Formula  Symmetry  System  Functional  Result
rhombohedral K3Ba5Au10Sn2  #166  without spin polarization  PBE  density 7.18 g/cc; cohesive energy (E_coh) 3.06 eV atom⁻¹; density of states at the Fermi energy 0.51 per eV per atom
rhombohedral Li3CaMnN3  #148  -  r²SCAN  density 3.04 g/cc; energy above the lowest-energy combination of other phases -28 meV atom⁻¹; cohesive energy (E_coh) 3.86 eV atom⁻¹